formula, theory, remark, result
P-6m2 NbN(10-10) on Fm-3m Li2S(111), r2SCAN+rVV10, this method failed a lab check: work of separation, W_sep 0.422 J/m^2
Pm-3m BaMoO3(111) on P63/mmc Hf(0001), r2SCAN+rVV10, -, W_sep 3.42 J/m^2; shortest distance across the interface 2.12 Å; CPD -0.459 eV
P4/nmm tungsten trioxide (001)/Fd-3m yttrium dititanate (100) interface, r2SCAN+rVV10, -, W_sep 0.899 J/m^2; shortest distance across the interface 2.02 Å; interface dipole barrier 0.773 eV
Fm-3m sodium chloride (100)/R-3m KErS2(10-14) interface, r2SCAN+rVV10, -, W_sep 0.253 J/m^2; shortest distance across the interface 2.98 Å; interface dipole barrier -0.451 eV
Fm-3m potassium chloride (110)/R-3m strontium cyanamide (01-12) interface, r2SCAN+rVV10, -, W_sep 0.451 J/m^2; shortest distance across the interface 2.75 Å; interface dipole barrier -0.344 eV
Pbcn ditungsten carbide (010)/F-43m boron arsenide (110) interface, r2SCAN+rVV10, -, shortest distance across the interface 1.60 Å; interface dipole barrier -0.562 eV
Fm-3m sodium bromide (100)/Amm2 potassium niobate (100) interface, r2SCAN+rVV10, -, W_sep 0.321 J/m^2; shortest distance across the interface 2.35 Å; interface dipole barrier 1.76 eV
"P-6m2 MoP(0001) on P63mc AlN(11-20), fit 2", r2SCAN+rVV10 with HSE06 band edges, this method failed a lab check: a barrier's change between two metals on one substrate, electron injection barrier 2.56 eV; hole injection barrier 3.08 eV